Computed values

Br3 Cl3 Cs2 Pb2 [No. 166]
functional: rev-vdW-DF2
volume: 40.0 Å³/atom